{"compound": "Nb₂CN", "space_group": "P3m1", "system": "neutral missing carbon atom (site 2 of 2), pure-element reservoirs, 32-atom supercell", "method": "r²SCAN", "formation enthalpy [eV]": 1.30}
{"compound": "Ga₉Co₂Ba", "space_group": "P6/mmm", "system": "neutral missing gallium atom (2-fold site), pure-element reservoirs, 24-atom supercell", "method": "SG4", "remark": "doubtful: it includes the strain energy of another functional's geometry", "formation enthalpy [eV]": 2.05}
{"compound": "Zn₄Sc₃La", "space_group": "P4/mmm", "system": "neutral interstitial lanthanum, pure-element reservoirs, 32-atom supercell", "method": "r2SCAN+SOC", "remark": "doubtful: it includes the strain energy of another functional's geometry", "formation enthalpy [eV]": 3.31}
{"compound": "tungsten trioxide (WO₃)", "space_group": "P4̄2₁m", "system": "neutral lithium in an interstitial position, supercell size: 32 atoms, chemical potential limit: W-rich", "method": "LDA", "remark": "doubtful: it includes the strain energy of another functional's geometry", "formation enthalpy [eV]": -2.35}
{"compound": "Al₇GaAs₄Sb₄", "space_group": "R3m", "system": "neutral missing arsenic atom (site 1 of 4), pure-element reservoirs, 48-atom supercell", "method": "GGA-PBEsol", "formation enthalpy [eV]": 3.94}
{"compound": "W₃NbS₆Se₂", "space_group": "P3m1", "system": "neutral missing tungsten atom (site 3 of 3), pure-element reservoirs, 48-atom supercell", "method": "r²SCAN", "remark": "doubtful: it includes the strain energy of another functional's geometry", "formation enthalpy [eV]": 5.42}
{"compound": "AuLaBaTe₃", "space_group": "P2₁/m", "system": "neutral missing barium atom, pure-element reservoirs, 24-atom supercell", "method": "HSE", "remark": "doubtful: it includes the strain energy of another functional's geometry", "formation enthalpy [eV]": 5.56}
{"compound": "Al₄Y₃Ge₂", "space_group": "P31m", "system": "neutral aluminum on the germanium site, pure-element reservoirs, 27-atom supercell", "method": "r2SCAN+D3(BJ)-ATM", "formation enthalpy [eV]": 0.87}
{"compound": "Zn₃Cu₃Au₂", "space_group": "Pmmm", "system": "neutral missing gold atom, pure-element reservoirs, 32-atom supercell", "method": "r2SCAN+SOC", "remark": "doubtful: it includes the strain energy of another functional's geometry", "formation enthalpy [eV]": 1.24}
{"compound": "Ti6MoCu", "space_group": "I4/mmm", "system": "neutral Mo vacancy, 32-atom cell, from the pure elements", "method": "r²SCAN", "formation enthalpy [eV]": 1.23}
{"compound": "Ga₃CoY₄", "space_group": "Pmm2", "system": "neutral missing gallium atom (site 1 of 3), pure-element reservoirs, 32-atom supercell", "method": "GGA-PBEsol", "formation enthalpy [eV]": 2.09}
{"compound": "Zn₃PdSr₄", "space_group": "Pmm2", "system": "neutral missing zinc atom (site 1 of 3), pure-element reservoirs, 32-atom supercell", "method": "r2SCAN+SOC", "remark": "doubtful: it includes the strain energy of another functional's geometry", "formation enthalpy [eV]": 0.77}
{"compound": "Au₂ScMg", "space_group": "P6₃/mmc", "system": "neutral missing gold atom, pure-element reservoirs, 32-atom supercell", "method": "r2SCAN+SOC", "remark": "doubtful: it includes the strain energy of another functional's geometry", "formation enthalpy [eV]": 1.81}
{"compound": "RuCoAl", "space_group": "F-43m", "system": "neutral Al-on-Co antisite, 24-atom cell, from the pure elements", "method": "r²SCAN", "formation enthalpy [eV]": -1.43}
{"compound": "InGa5N5Sb", "space_group": "P3m1", "system": "neutral F interstitial, 36-atom cell, from the pure elements", "method": "HSE", "remark": "doubtful: it includes the strain energy of another functional's geometry", "formation enthalpy [eV]": -3.59}
{"compound": "Ni₂Pt₃Ti₅Ge₅", "space_group": "C2", "system": "neutral missing titanium atom (site 2 of 3), pure-element reservoirs, 30-atom supercell", "method": "HSE", "remark": "doubtful: it includes the strain energy of another functional's geometry", "formation enthalpy [eV]": 4.63}